Simulation summary

crystal; system; method; net spin on all the Al atoms [electrons]; net spin on all the Ca atoms [electrons]; net spin on all the O atoms [electrons]
sapphire (Al2O3); calcium atom occupying an aluminum lattice site (Ca_Al), charge +1, spin 1, about C1 symmetry; PBEsol on HSE06 geometries; -0.01; 0.03; 1.98